{"formula": "non-crystalline InGaZnO4", "case": "Ga atom (bonded to 5 O; 3.75 Å from the defect) at interstitial H (charge -1; as H on metal; nearest metals Ga at 1.6 Å, In at 2.1 Å, In at 2.7 Å, Zn at 3.3 Å and In at 3.4 Å)", "xc": "LAK on r²SCAN geometries", "remark": "such values missed their lab check; a learned potential made the glass; usually not the lowest form at this charge", "C_Q (e²qQ/h) of ⁷¹Ga [MHz]": 31.9}